Calculated properties

Ag₂In₂LaMg (P3̄m1, no. 164), using the SrMgAg₂In₂ cell parameters
functional: HSE06 hybrid DFT
electronic density of states near the Fermi level (within about 0.2 eV): 0.531 states/eV per atom

Nb3Au (Pm-3n)
functional: r2SCAN meta-GGA
electronic density of states near the Fermi level (within about 0.2 eV): 1.406 states/eV per atom

IrMoSi (Imma, no. 74), using the MoIrAl cell parameters
functional: r²SCAN+SOC
electronic density of states near the Fermi level (within about 0.2 eV): 0.542 states/eV per atom

CdPtSn2O6 (Cmmm), +1.5% uniaxial strain along [001]
functional: BLYP
electronic density of states near the Fermi level (within about 0.2 eV): 0.109 states/eV per atom
strain-induced change in total energy: 1.651 meV atom⁻¹
uniaxial stress (+ tensile, − compressive): 2.563 GPa

B2 CoFe (Pm3̄m, no. 221), under biaxial strain of -3% in the (111) plane, other dimensions fixed
functional: r2SCAN meta-GGA
electronic density of states near the Fermi level (within about 0.2 eV): 0.404 states/eV per atom
mean magnitude of the group velocity on the Fermi surface: 5.935 10⁵ m/s
electron spin polarization in an energy window around EF: -36.77 %
maximum local spin moment: 3.024 μB
strain-induced change in total energy: 35.20 meV atom⁻¹
average in-plane stress (σxx + σyy)/2 (tensile > 0): -17.64 GPa
experiment: unstrained CoFe (CuZn type, Pm-3m): ordered moment 3 μB (for Fe, ordered state)

Al₂MoPt (P4/mmm, no. 123), under biaxial strain of -3% in the (001) plane, other dimensions fixed
functional: r²SCAN-L
electronic density of states near the Fermi level (within about 0.2 eV): 0.696 states/eV per atom
mean magnitude of the group velocity on the Fermi surface: 3.164 10⁵ m/s
strain-induced change in total energy: 37.27 meV atom⁻¹
average in-plane stress (σxx + σyy)/2 (tensile > 0): -14.27 GPa

AgInRh₂ (P4/mmm, no. 123), using the Rh₂ZnIn cell parameters
functional: SCAN+rVV10
electronic density of states near the Fermi level (within about 0.2 eV): 0.847 states/eV per atom
mean magnitude of the group velocity on the Fermi surface: 3.846 10⁵ m/s

C₃MoNbV₂ (R3m, no. 160)
functional: LDA (VWN)
electronic density of states near the Fermi level (within about 0.2 eV): 0.589 states/eV per atom

LuNi₂Si₂ (I4/mmm, no. 139), uniaxial strain ε = -1% along [100]
functional: DFT-LDA
electronic density of states near the Fermi level (within about 0.2 eV): 0.610 states/eV per atom

CuHfSc₂ (P4/mmm, no. 123), uniaxial strain ε = -1% along [001]
functional: DFT-LDA
electronic density of states near the Fermi level (within about 0.2 eV): 1.008 states/eV per atom
mean magnitude of the group velocity on the Fermi surface: 2.866 10⁵ m/s

Mo₂Ta₂V (R3̄m, no. 166)
functional: GGA-PBEsol
electronic density of states near the Fermi level (within about 0.2 eV): 0.823 states/eV per atom
Hill-averaged shear modulus GH: 74.10 GPa
Hill Young's modulus EH: 200.8 GPa
elastic constant C11: 324.3 GPa
elastic constant C12: 183.6 GPa
elastic constant C13: 190.8 GPa

Mn (R3̄m, no. 166), P = 10 GPa
functional: GGA-PBEsol
electronic density of states near the Fermi level (within about 0.2 eV): 1.333 states/eV per atom
mean magnitude of the group velocity on the Fermi surface: 3.060 10⁵ m/s

CuAlSn2O6 (R3), at 8 GPa
functional: LAK
electronic density of states near the Fermi level (within about 0.2 eV): 0.569 states/eV per atom

AlMg₂Si (Amm2, no. 38)
functional: GGA-PBEsol
electronic density of states near the Fermi level (within about 0.2 eV): 0.275 states/eV per atom
mean magnitude of the group velocity on the Fermi surface: 7.719 10⁵ m/s
Hill-averaged shear modulus GH: 23.34 GPa
Hill Young's modulus EH: 61.60 GPa
direction-averaged Drude plasma frequency: 5.092 eV
⟨ρλ⟩ (orientational average): 16.73 10⁻¹⁶ Ω m²

Co₂Si (P6̄2m, no. 189)
functional: BEEF-vdW
electronic density of states near the Fermi level (within about 0.2 eV): 0.770 states/eV per atom
electron spin polarization in an energy window around EF: -50.75 %
maximum local spin moment: 1.155 μB

Mg₂PdPtSi₄Sr₂ (C222, no. 21)
functional: DFT-LDA
electronic density of states near the Fermi level (within about 0.2 eV): 0.313 states/eV per atom